DFT results

Crystal  Symmetry  Theory  Volume [Å^3/atom]
Sb$_4$AlP$_5$  R3m, No. 160  DFT (PBE)  33